First-principles data

According to transition-state theory on HSE06-D3(BJ)//r2SCAN+rVV10, MoCl5 adsorbed on methylated a-SiO<sub>2</sub> slab modeling SiOCH, bearing 2.8 Si-CH<sub>3</sub> groups and 1.4 OH groups per nm² (1.45 nm² cell, gas at 10 Pa) (remark: not checked against measurements; one patch of a glass that a learned potential made; the slab may have a lower form) has a log10 of the equilibrium fractional coverage by the intact molecule, ignoring reactions (250 °C) of -6.0.
At the r2SCAN+rVV10 level, the reaction Hf* + 4 Cl* + DME(g) → Hf vacancy + HfCl4(DME)(g) (DME = 1,2-dimethoxyethane) at a top Hf atom (originally bonded to 4 O and 3 Cl) on chlorinated monoclinic HfO<sub>2</sub>(-111) surface at a Cl coverage of 9.2 nm⁻² (1.31 nm² cell) (remark: not checked against measurements; includes the strain of a crowded layer; may include a rearrangement of the surface) shows an overall reaction energy per atom removed of 0.12 eV.
According to ωB97M-V//ωB97X-D3(BJ), gaseous Ru(CO)(PMe3)⁻ (anion of: carbonyl(trimethylphosphine)ruthenium) has a ground-state spin multiplicity of 2.
According to HSE, B on Si's site next to Zn on Si's site in diamond cubic Si (Fd-3m) (net spin 0 μB at charge -1 and 1 μB at charge -2) (remark: the pair isn't bound at some charges; other motions may carry the capture; such barriers missed their lab check, and real ones can be far lower) has a Marcus capture barrier (hole capture at charge -2) of 0.30 eV.